Formula, Space group, Method, Result
triclinic Ag2NbV2S6, P-1, r²SCAN, avg. Bader charge (Ag) 0.46 e; avg. Bader charge (Nb) 1.99 e; avg. Bader charge (V) 1.48 e; avg. Bader charge (S) -0.98 e
Ba8Ag2Au3, Cmmm, r²SCAN, bare plasma frequency ωpl 2.14 eV; √⟨v_F²⟩ 2.84 ×10⁵ m/s; resistivity–mean free path product (ρλ) 32.2 ×10⁻¹⁶ Ω m²; lowest plasma frequency ωp 2.09 eV; largest principal value of ωp 2.18 eV; electrical resistivity times electron mean free path (ρ·λ) for transport along the best axis 31.9 ×10⁻¹⁶ Ω m²
triclinic Ac2BiIrO8, P-1, r2SCAN shifted to the HSE06 gap, "refractive index for 589 nm light polarised at an angle of 25° to the a-axis 2.18; refractive index for 589 nm light polarised at an angle of 38° to the b-axis 2.52; refractive index (589 nm, 4° from c) 2.69"
Mg2As, I4/mmm, r²SCAN, number of electrons outside the atoms per formula unit 0.56
orthorhombic Na4CoAuO5, Cmcm, r2SCAN+U shifted to the HSE06 gap, threshold energy for direct absorption of 1 per micrometer 3.86 eV; calculated E_onset − Eg 0.00 eV; threshold energy for direct absorption of 10 per micrometer 4.03 eV; α_dir(589 nm) 0.00 per μm; ideal PCE at 0.5 μm absorber thickness (direct transitions only) 0.1 %
rhombohedral Y8Ge3SbTe4, R-3m, r2SCAN+rVV10, (ρλ)_max (worst transport axis) 49.1 ×10⁻¹⁶ Ω m²
monoclinic Pd8BAs2, C2/m, r²SCAN, width of the hyperbolic region 0.00 eV; mean imaginary part of the interband dielectric function from 800 to 2500 nm 32
Cs2Sc2PaS6, C2/m, r2SCAN+rVV10, S 3p orbital occupancy per atom 4.8; occupied S 3p band center relative to the valence band maximum -3.69 eV